Computed values

crystal & case & theory & remark & result \\
\hline
rupture of the Ge–O linkage of GeF$_{3}$–OSi(OH)$_{3}$ (a molecular model of germanium silicate) on reaction with HCl in water & with 3 extra water molecules treated explicitly, 1 mol L⁻¹ preassembled etchant, via an associative pathway & PBE0-D3(BJ)/SMD//B3LYP-D4 & this method missed its lab check & G(TS5, Ge–O cleavage) − G(separated reactants) at 25 °C -5.4 kJ/mol; ΔG of the product complex vs. separated reactants (25 °C) -32.6 kJ/mol \\
Co(tmeda)Cl2 adsorbed on Si-terminated CoSi2(111) precovered with 2.7 N(CH3)2 per nm² & 1.49 nm² cell, tmeda: tetramethylethylenediamine & RPBE//rev-vdW-DF2 & the same calculation in rev-vdW-DF2 missed its lab check on clean surfaces; a bond is so stretched that an adsorbate may be little more than its pieces; includes a transfer of charge that depends on the cell, and is probably overstated & adsorption energy E$_{ads}$ (negative = bound) 1.02 eV \\
α-GaN & ($\mathrm{Mg_{Ga}}$–$\mathrm{Cd_{Ga}}$) defect complex, total magnetic moment 1 μB for q = -1 and 0 μB for q = -2 & DD-r2SCAN & the pair isn't bound at some charges & mass-weighted structural difference ΔQ = (Σ m$_{i}$ ΔR_i²)^½ between charge states -1 and -2 1.66 amu^½ Å; maximum displacement of any atom between the q = -1 and q = -2 geometries 0.10 Å \\
Nb diffusion along the Σ7 (321)[-111] symmetric tilt grain boundary in bcc Mo & - & r2SCAN & this method missed its lab check; may depend on the cell's width & change in diffusion activation energy from bulk to boundary (direction of lowest activation energy) -1.31 eV; segregation-corrected activation energy difference, Q$_{gb}$ + E$_{seg}$ − Q$_{bulk}$ (easiest direction) -1.58 eV \\